First-principles data

| formula | symmetry | case | functional | remark | result |
|---|---|---|---|---|---|
| Cs2PoBrCl5 | I4mm | +3% biaxial strain in the (100) plane | PET-MAD-S 1.6 (machine-learned potential) | - | E(ε) − E(0) 4.136 meV atom⁻¹; mean biaxial stress (tension positive) 0.616 GPa |
| Al2PSb | P3m1 | -3% uniaxial strain along [11-20] | PET-OMat-S (machine-learned potential) | - | E(ε) − E(0) 6.618 meV atom⁻¹; stress along the uniaxial loading direction (positive for tension) -2.795 GPa |
| trigonal Ti<sub>2</sub>HfTe<sub>6</sub> | P-31m | -3% equibiaxial strain in (0001) | rVV10 | doubtful | E(ε) − E(0) 13.73 meV atom⁻¹ |
| monoclinic ZnCu<sub>2</sub>SiS<sub>2</sub>Te<sub>2</sub> | C2 | +0.75% equibiaxial strain in (001) | r2SCAN meta-GGA | - | E(ε) − E(0) 0.815 meV atom⁻¹; mean biaxial stress (tension positive) 0.791 GPa |
| RbSc2Cl7 | Cmmm | -1.5% biaxial strain in the (001) plane | GGA-PBEsol | - | E(ε) − E(0) 3.814 meV atom⁻¹; mean biaxial stress (tension positive) -1.642 GPa |
| rhombohedral Hg₅SSeTe₃ | R3m, rhombohedral | uniaxial strain ∥ [0001]: +1% | Stillinger-Weber (force field) | - | E(ε) − E(0) 0.504 meV atom⁻¹; stress along the uniaxial loading direction (positive for tension) 0.529 GPa |
| monoclinic In<sub>2</sub>Ag<sub>2</sub>Se<sub>3</sub>S | Pm | +1% uniaxial strain parallel to [010] | PET-OMat-S (machine-learned potential) | - | E(ε) − E(0) 0.319 meV atom⁻¹; stress along the uniaxial loading direction (positive for tension) 0.362 GPa |
| trigonal InSiTe<sub>3</sub> | P-31m | +1.6% equibiaxial strain in (0001) | rVV10 | - | E(ε) − E(0) 4.126 meV atom⁻¹; mean biaxial stress (tension positive) 1.251 GPa |
| cubic Ag<sub>3</sub>Pt | Pm-3m | +1% uniaxial strain parallel to [111] | PET-OMAD-S (machine-learned potential) | - | E(ε) − E(0) 0.788 meV atom⁻¹; stress along the uniaxial loading direction (positive for tension) 1.564 GPa |
| hexagonal TeAsCl | P6<sub>3</sub>mc | -2.4% uniaxial strain parallel to [1-100] | PET-MAD-S 1.6+D3(BJ) (machine-learned potential) | - | E(ε) − E(0) 2.741 meV atom⁻¹; stress along the uniaxial loading direction (positive for tension) -1.342 GPa |
| PbCdSn2Se4 | C2/m | +3% biaxial strain in the (010) plane, other dimensions held | r2SCAN+rVV10 | - | E(ε) − E(0) 15.84 meV atom⁻¹; mean biaxial stress (tension positive) 2.801 GPa |
| rhombohedral ordered Mg<sub>0.5</sub>Cd<sub>0.5</sub>Te | R3m | uniaxially strained by -3% along [0001], zero transverse strain | BEEF-vdW | - | E(ε) − E(0) 6.001 meV atom⁻¹; stress along the uniaxial loading direction (positive for tension) -1.684 GPa |
| wurtzite SiC | - | [1-100]–[11-20] shear strain: +4.5% | r2SCAN meta-GGA | - | E(ε) − E(0) 13.94 meV atom⁻¹; shear stress 9.591 GPa |
| half-Heusler RuTaSb | - | +1.2% uniaxial strain parallel to [001] | DFT-LDA | - | E(ε) − E(0) 1.530 meV atom⁻¹; stress along the uniaxial loading direction (positive for tension) 2.332 GPa |
| Rb5AuI4 | I4/mmm | +1.5% biaxial strain in the (001) plane, other dimensions held | PET-OMat-S (machine-learned potential) | - | E(ε) − E(0) 1.652 meV atom⁻¹; mean biaxial stress (tension positive) 0.328 GPa |
| cubic ordered RbCl<sub>0.25</sub>Br<sub>0.75</sub> | Pm-3m | -2.4% uniaxial strain parallel to [110] | PBEsol+D3(BJ) | - | E(ε) − E(0) 0.840 meV atom⁻¹; stress along the uniaxial loading direction (positive for tension) -0.300 GPa |
| hexagonal PbTe | P6<sub>3</sub>/mmc | -1.6% uniaxial strain parallel to [11-20] | DFT-LDA | - | E(ε) − E(0) 0.744 meV atom⁻¹; stress along the uniaxial loading direction (positive for tension) -0.514 GPa |
| tetragonal B<sub>3</sub>N<sub>2</sub>P | I-4m2 | +1.5% equibiaxial strain in (110) | GAM | - | E(ε) − E(0) 6.265 meV atom⁻¹; mean biaxial stress (tension positive) 9.018 GPa |
| orthorhombic Sr<sub>2</sub>OI<sub>2</sub> | Ibam | +2% biaxial strain parallel to (100), zero out-of-plane strain | PET-OMat-S+D3(BJ) (machine-learned potential) | - | E(ε) − E(0) 5.568 meV atom⁻¹; mean biaxial stress (tension positive) 1.353 GPa |
| open-framework Si (Si24) | Cmcm | +1% biaxial strain parallel to (010), zero out-of-plane strain | GGA-PBEsol | - | E(ε) − E(0) 2.398 meV atom⁻¹; mean biaxial stress (tension positive) 1.806 GPa |
| In4AlPAs4 | Imm2 | +3% uniaxial strain along [100] | PET-OMAD-S (machine-learned potential) | - | E(ε) − E(0) 5.326 meV atom⁻¹; stress along the uniaxial loading direction (positive for tension) 2.114 GPa |
| tetragonal Zn<sub>2</sub>CdMgS<sub>4</sub> | P-42m | +1% equibiaxial strain in (001) | mBEEF | - | E(ε) − E(0) 2.508 meV atom⁻¹; mean biaxial stress (tension positive) 1.380 GPa |
| orthorhombic HfSrO<sub>3</sub> | Cmcm | +1.5% equibiaxial strain in (001) | r2SCAN-L | - | E(ε) − E(0) 4.959 meV atom⁻¹; mean biaxial stress (tension positive) 4.346 GPa |
| trigonal Ga<sub>3</sub>InTe<sub>3</sub>Se | P3m1 | -1.5% equibiaxial strain in (0001) | PET-OMat-S+D3(BJ) (machine-learned potential) | - | E(ε) − E(0) 3.595 meV atom⁻¹; mean biaxial stress (tension positive) -1.329 GPa |
| PbSe2 | I4/mcm | -0.75% uniaxial strain along [100] | optB88-vdW | - | E(ε) − E(0) 0.114 meV atom⁻¹; stress along the uniaxial loading direction (positive for tension) -0.159 GPa |
| cubic Cu<sub>2</sub>LaMg | Fm-3m | +2.4% equibiaxial strain in (111) | DFT-LDA | doubtful | E(ε) − E(0) 2.484 meV atom⁻¹ |
| tetragonal AuLa<sub>2</sub>LiO<sub>2</sub>Se<sub>2</sub> | P-4m2 | +1.6% equibiaxial strain in (001) | GGA-PBEsol | - | E(ε) − E(0) 3.863 meV atom⁻¹; mean biaxial stress (tension positive) 2.035 GPa |
| rock-salt NbC | Fm-3m | +2% biaxial strain in the (110) plane | MEAM (force field) | - | E(ε) − E(0) 17.28 meV atom⁻¹; mean biaxial stress (tension positive) 11.34 GPa |
| hexagonal ordered GaSe<sub>0.75</sub>S<sub>0.25</sub> | P6<sub>3</sub>mc | +2.4% biaxial strain parallel to (0001), zero out-of-plane strain | rVV10 | - | E(ε) − E(0) 9.504 meV atom⁻¹; mean biaxial stress (tension positive) 2.404 GPa |
| Te2Se | P63mc | +3% uniaxial strain along [1-100] | PET-OMat-S+D3(BJ) (machine-learned potential) | - | E(ε) − E(0) 3.312 meV atom⁻¹; stress along the uniaxial loading direction (positive for tension) 1.107 GPa |
| tetragonal Al<sub>2</sub>GaP<sub>2</sub>As | I-4m2 | +1.5% uniaxial strain parallel to [110] | PET-MAD-S 1.6 (machine-learned potential) | - | E(ε) − E(0) 1.211 meV atom⁻¹; stress along the uniaxial loading direction (positive for tension) 1.240 GPa |
| rhombohedral ordered Sn<sub>0.5</sub>Ge<sub>0.125</sub>Si<sub>0.375</sub> | R3m | [1-100]–[0001] shear strain: +6.75% | GFN1-xTB (tight binding) | - | E(ε) − E(0) 5.693 meV atom⁻¹; shear stress 0.860 GPa |